Simulation summary

Ag₂Cd₂Ga₂Te₃Se₃ (#5) was studied in Meep, on r2SCAN with the gap of HSE06, where its wire-grid extinction ratio at 248 nm equals 60.2 dB and its wire-grid transmittance at 248 nm equals 41 %. Within r²SCAN, Cs2RbGaOS2 (P21/c) is found to have a magnetic moment of 0.0 μB/atom. Within r²SCAN, the (0001) surface of Hf3In2P2 (R-3m) is found to have a surface energy of 0.7 J/m2. Within HSE06, Au₃Sn₅P₆ (#217) is found to have a calculated least direct gap of 0.88 eV. CsBa₂Ir (#63) was studied in optB86b-vdW, where its volume equals 48 Å³/atom. Within Meep, on r2SCAN, LaAl2Si2 (P-3m1) is found to have a wire-grid extinction ratio at 365 nm of 39.0 dB and a wire-grid transmittance at 365 nm of 63 %. Within r²SCAN, ordered Zr₀.₇₅Ti₀.₂₅N(01-18) (#166) is found to have a surface energy of 1.5 J/m2. Within PBEsol, Rh₄Pd₆CdSi₅ (#6) is found to have a resistivity at 300 K of 36 μΩ cm. Zn₆Mn₅Ge₃N₁₄ (#143) was studied in r²SCAN, where its calculated least direct gap equals 0.35 eV. Within Boltzmann equation in r2SCAN, HfZrO4 (Pmma) (temperature: 300) is found to have a mean lattice thermal conductivity at 300 K by the Boltzmann equation in r2SCAN of 13.06 W/(m K), a lattice thermal conductivity in r2SCAN at 300 K in the worst direction of 6.28 W/(m K), a ratio of the lattice thermal conductivity in r2SCAN at 300 K in the best direction to that in the worst of 2.7, a mean width of the phonons, as a share of their frequency, in r2SCAN at 300 K of 1.7 % and a share of the lattice thermal conductivity that is tunnelling between modes at 300 K by the Boltzmann equation in r2SCAN of 2.63 %. Within r²SCAN, CaGe₂B₆ (#160) is found to have a density of 3.44 g/cm³ and a cohesive energy of 5.37 eV/atom. CsRbPbSi (#88) was studied in r²SCAN, where its calculated band gap equals 1.1 eV. monocalcium gallate(010) (#62) was studied in r²SCAN, where its surface energy equals 1.2 J/m2. Ge₃₁Si (#166) was studied in r²SCAN, where its density equals 5.20 g/cm³, its energy above competing phases equals 0 meV/atom and its cohesive energy equals 3.90 eV/atom. Within r²SCAN, wurtzite lithium chloride is found to have a bulk modulus of 26 GPa. In the lab, LiCl (rock salt, Fm-3m) shows a bulk modulus of 28.73 GPa (300 K, adiabatic, ultrasonic pulse). Co2NiBe6 (P-62m) was studied in r²SCAN, where its volume equals 9 Å³/atom. MgGa4Al7Nb3O24 (Cm) was studied in r²SCAN, where its shear modulus equals 91 GPa and its Young's modulus equals 231 GPa. Within strained cells' stresses (r2SCAN), LuAu₃O₆ (#12) (temperature: 900, bands: hse06, carriers: electrons, doping: 19) is found to have a longitudinal modulus, as AMSET was given it of 157 GPa. Y₁₁Fe₁₂C₁₈ (#139) was studied in r²SCAN, where its volume equals 12 Å³/atom. Within HSE06, Ce₂CdN₂Se₂ (#137) is found to have a calculated band gap of 1.9 eV. Mg₄NiPt (#97) (spin-orbit: if heavy) was studied in the Boltzmann equation for a metal (r2SCAN, scaled by Ziman's formula, with PBEsol's spin-orbit correction), where its phonon-limited resistivity at 77 K by Ziman's formula in r2SCAN, with any correction for spin-orbit coupling equals 2.01 μΩ cm. Within r2SCAN, with independent particles, FePdP (P4/nmm) is found to have a film's extinction coefficient k at 193 nm of 1.60 and a film's refractive index n at 193 nm of 1.88. Within r2SCAN+rVV10, K₄Pt (#166) is found to have a bulk modulus of 7 GPa. Within r2SCAN's bands fitted to HSE06's (with spin-orbit coupling), NaBiTeSe (R3m) (temperature: 900, bands: hse06, carriers: holes, doping: 19) is found to have a band gap of the bands used, in HSE06 with spin-orbit coupling of 0.91 eV.